Calculated properties

ordered Ta<sub>0.5</sub>Nb<sub>0.5</sub>Si<sub>2</sub> (311) [F222, orthorhombic], slab: large
functional: BEEF-vdW, on RPBE's structures
H adsorption energy (BEEF-vdW): -0.17 eV

Na<sub>2</sub>MgB<sub>4</sub>C<sub>4</sub> [P2/c, monoclinic]
functional: r2SCAN+rVV10
volume: 9.4 Å3/atom

CsCuSnS<sub>3</sub> [P-4m2, tetragonal]
functional: r2SCAN+rVV10
E<sub>form</sub>: -0.79 eV atom⁻¹

Sr<sub>4</sub>Au<sub>7</sub> [P2/m, monoclinic]
functional: r2SCAN+rVV10
calculated density: 10.14 g/cm3
ΔE vs. competing phases: 35 meV per atom
cohesive energy: 3.86 eV atom⁻¹
Fermi-level density of states: 0.32 per eV per atom